| crystal | space group | case | functional | cell volume per atom [A^3/atom] |
|---|---|---|---|---|
| Hg2Cd3Se4Te | Imm2, #44 | - | SOGGA11 | 33 |
| Co4Pt3Ni3 | P3m1, #156 | - | PET-OMat-S (machine-learned potential) | 13 |
| VSn4 | I-42m, #121 | ε_[100] = -1%, uniaxial | PBEsol | 24 |
| Cd2Hg2S3Se | Pm | -0.75% biaxial strain in the (010) plane | LDA | 24 |